DFT results

formula & space group & theory & net spin moment [Bohr magnetons per atom] \\
\hline
Li4FeSbO6 & C2 & r²SCAN+U & 0.00 \\
RbLiZn3O4 & Cm & DFT-r2SCAN & 0.00 \\